Calculations on Cmcm ScSi(001) on P21/c HfO2(111), fit 2 with r2SCAN+rVV10 (remark: this method failed a lab check: work of separation) yield a work of interfacial separation of 1.12 J/m².
Calculations on PtSi(011)/Ba2PdF6(111) with r2SCAN+rVV10 (remark: this method failed a lab check: work of separation) yield a work of interfacial separation of 0.901 J/m².